Computed values

orthorhombic Ta$_{3}$C$_{4}$ [Immm], using the Ta$_{3}$B$_{4}$ cell parameters by BEEF-vdW (remark: doubtful: a control may not isolate what it is meant to, or may not be quite as described) → N(E) within ~0.2 eV of E$_{F}$ 0.410 states/eV per atom
Sr2Y2CuAgO8 [Amm2] by r2SCAN (remark: doubtful: the result may have an error that comes from the set-up or the analysis) → average distance from the Y site to the atoms in its nearest-neighbour shell 2.515 Å